Cs₂NaIrF₆ [Fm3̄m] (gap: G0W0, wavelength: 589, thickness: 500) was studied in PBE with spin-orbit coupling, by independent particles and with the shift to G0W0's gap, at long wavelengths, where its long-wavelength refractive index (IPA + SOC) equals 1.56 and its long-wavelength birefringence in the independent-particle approximation with spin-orbit coupling equals 0.000.